Simulation summary

tiemannite (HgSe), (001) biaxial strain, ε = +1.5% / PET-OMAD-S (machine-learned potential) / lowest optical-branch frequency at the BZ center (negative for an imaginary mode): 119.1 cm-1
hcp Ag, (0001) biaxial strain, ε = -1.5% / GFN1-xTB (tight binding) / lowest optical-branch frequency at the BZ center (negative for an imaginary mode): 59.02 cm-1
γ-GaSe, (0001) biaxial strain, ε = +0.75% / MACE-MPA-0+D3(BJ) (machine-learned potential) / lowest optical-branch frequency at the BZ center (negative for an imaginary mode): 57.57 cm-1
O4 Si1 Ti1 (Pnc2, no. 30) / SevenNet-l3i5 (machine-learned potential) / lowest optical-branch frequency at the BZ center (negative for an imaginary mode): 166.1 cm-1
Hg2 Mg2 S3 Se1 (P3m1, no. 156) / DFT-PBE / lowest optical-branch frequency at the BZ center (negative for an imaginary mode): 23.82 cm-1
CoCu2Al (P2/m) / DFT-PBE / lowest optical-branch frequency at the BZ center (negative for an imaginary mode): 65.54 cm-1
WZ GaAs / DFT-PBEsol / lowest optical-branch frequency at the BZ center (negative for an imaginary mode): 52.93 cm-1
FePtGe2 (P21) / PET-OMat-S (machine-learned potential) / lowest optical-branch frequency at the BZ center (negative for an imaginary mode): 74.98 cm-1
NiSnCl6 (R3) / DFT (LDA) / lowest optical-branch frequency at the BZ center (negative for an imaginary mode): 105.6 cm-1
zinc blende AlP (F-43m, no. 216), (001) biaxial strain, ε = +0.8% / PET-OMat-S (machine-learned potential) / lowest optical-branch frequency at the BZ center (negative for an imaginary mode): 422.4 cm-1
Sc2GaAl3N6 (C2/m) / PET-OMat-S (machine-learned potential) / lowest optical-branch frequency at the BZ center (negative for an imaginary mode): 156.9 cm-1
HfSiO4 (P-6m2) / DFT-PBEsol / lowest optical-branch frequency at the BZ center (negative for an imaginary mode): 13.14 cm-1 / average high-frequency dielectric constant: 2.262 / static refractive index n(0) averaged over directions: 1.504 / birefringence Δn (ne − no): 0.006; vs experiment: HfSiO4 (phase not stated): electronic permittivity 3.8
TiO2 (Pca21), on the lattice of HfO2 / DFT (LDA) / lowest optical-branch frequency at the BZ center (negative for an imaginary mode): -86.78 cm-1 / average high-frequency dielectric constant: 8.294 / static refractive index n(0) averaged over directions: 2.880; vs experiment: unstrained TiO2 (phase not stated): refractive index 2.71 (polymorph); unstrained TiO2 (rutile, P42/mnm): electronic permittivity 7.37 (weighted mean over directions)
magnesium zirconium titanium oxide (Mg2ZrTiO6) (P4/mmm, no. 123) / DFT-PBEsol / lowest optical-branch frequency at the BZ center (negative for an imaginary mode): -302.7 cm-1
As1 Ca1 I1 Zn1 (P3m1, no. 156) / PET-MAD-S 1.6+D3(BJ) (machine-learned potential) / lowest optical-branch frequency at the BZ center (negative for an imaginary mode): -35.71 cm-1
tungsten molybdenum silicide (W2MoSi6) (C222, no. 21), biaxially strained by -3.6% in the (010) plane, cell otherwise fixed / PET-OMat-S (machine-learned potential) / lowest optical-branch frequency at the BZ center (negative for an imaginary mode): 158.9 cm-1
hafnium telluride (HfTe2) (P-3m1, no. 164) / DFT (LDA) / lowest optical-branch frequency at the BZ center (negative for an imaginary mode): 106.3 cm-1
intermetallic CoCu (P63/mmc, no. 194) / DFT-PBE / lowest optical-branch frequency at the BZ center (negative for an imaginary mode): 82.42 cm-1
strontium zirconium lead oxide (Sr2ZrPbO6) (Fm-3m, no. 225) / MACE-MPA-0 (machine-learned potential) / lowest optical-branch frequency at the BZ center (negative for an imaginary mode): -189.9 cm-1
ScBN2 (P3m1) / DFT-PBE (remark: doubtful) / lowest optical-branch frequency at the BZ center (negative for an imaginary mode): 31.32 cm-1
O3 Se1 Zr2 (Pmm2, no. 25) / SevenNet-0+D3(BJ) (machine-learned potential) / lowest optical-branch frequency at the BZ center (negative for an imaginary mode): 53.90 cm-1
intermetallic IrCuAl (Pmmm, no. 47) / MACE-MPA-0 (machine-learned potential) / lowest optical-branch frequency at the BZ center (negative for an imaginary mode): -108.7 cm-1
intermetallic PdCo3 (R-3m, no. 166) / MACE-MPA-0 (machine-learned potential) / lowest optical-branch frequency at the BZ center (negative for an imaginary mode): 88.99 cm-1
alpha-Sn (Fd-3m, no. 227), (001) biaxial strain, ε = +1.5% / PET-OMat-S (machine-learned potential) / lowest optical-branch frequency at the BZ center (negative for an imaginary mode): 174.0 cm-1